Calculated properties

Q: What does HSE06 + transition-state theory with r2SCAN prefactors give for an O vacancy in amorphous InGaZnO4 (168-atom sample no. 5) (remark: a learned potential made the glass; not checked against measurements; corrected for the glass's own relaxation)?
A: The log₁₀ D_eff (cm² s⁻¹) at 100 °C, accounting for trapping in charge state 0, with the Fermi level at the conduction-band minimum is -17.5, the log₁₀ D_eff (cm² s⁻¹) at 200 °C, accounting for trapping in charge state 0, with the Fermi level at the conduction-band minimum is -14.1, the log₁₀ D_eff (cm² s⁻¹) at 300 °C, accounting for trapping in charge state 0, with the Fermi level at the conduction-band minimum is -11.9 and the log₁₀ D_eff (cm² s⁻¹) at 400 °C, accounting for trapping in charge state 0, with the Fermi level at the conduction-band minimum is -10.4.